First-principles data

1. SiI₂/Cu(111): rev-vdW-DF2 (remark: some starts fell apart, so it may be short-lived) shortest interfacial I–Cu bond, adsorbate I to surface Cu 2.70 Å, shortest interfacial Si–Cu bond, adsorbate Si to surface Cu 2.31 Å, max. I-Si bond length (adsorbate) 2.68 Å